Simulation summary

HSE06 predicts that tetragonal AlGaLi2S4 (I-4) has a V/N of 20.0 A^3/atom.